VSeS in Pm, No. 6, AFM stacking of FM (010) layers by r2SCAN+D3(BJ) (remark: doubtful: it includes the strain energy of another functional's geometry) → energy relative to the solution obtained from ferromagnetic initial spins 62.69 meV per V atom